Calculated properties

1. MgPd3P, (010) film, around 8 Å in thickness, indices relative to the ordered structure's axes, outermost Mg exchanged for Li: HISS+SOC calculated bandgap energy 0.00 eV
2. MgYPt2 (P4/mmm): hybrid DFT (HSE06) calculated bandgap energy 0.00 eV
3. Ba2CaNbO6 (No. 12), (010) surface, 11.9 Å thin film: EV93 calculated bandgap energy 0.00 eV
4. FrCuAs (No. 12), (110) surface, 11.9 Å thin film: r2SCAN+SOC (remark: doubtful: the gap is so narrow that the bands may be crossed or inverted) calculated bandgap energy 0.10 eV